DFT results

Formula; Space group; Method; Result
barium cobalt platinum oxide (BaCoPtO₄); Pmmn, No. 59; r²SCAN+U; energy of formation -1.60 eV/atom
In5As4P; P21; r²SCAN+rVV10; "density 5.45 g/cm³; energy above competing phases 8 meV/atom; cohesive energy 3.25 eV/atom"
manganese zirconium sulfide (Mn₃ZrS₅); C2/m, No. 12; r²SCAN+rVV10; "largest atomic moment 4.28 μB; magnetisation 0.00 T; lead of parallel spins over the best other order -91 meV per magnetic atom"
lithium cobalt nickel hydride (LiCo₃Ni₄H₂); P3̄m1, No. 164; DFT (r2SCAN); energy of formation -0.04 eV/atom
YFeSi; Pnma; DFT (r2SCAN); energy of formation -0.52 eV/atom
TaRh6Sb; Pmmn; DFT (r2SCAN); energy of formation -0.43 eV/atom
rhodium vanadium sulfide (RhVS₃); R3̄, No. 148; r²SCAN+rVV10; volume 16.5 Å³/atom
NbTeF₂; R3̄, No. 148; r²SCAN+rVV10; volume 22.0 Å³/atom